With r²SCANh, we obtain for Al6InAg24GdF48 (P-1) a volume per atom of 13.5 Å³ per atom. Calculations on Li3CuAl2O4F2 (P-3m1) with HSE yield a calculated direct gap E_g^dir of 4.18 eV.